Computed values

compound, space group, functional, shortest La–Br distance [Å], shortest Na–Br distance [Å], shortest K–Br distance [Å]
KNaLa2Br8, P2/m, r2SCAN+rVV10, 2.88, 2.91, 3.17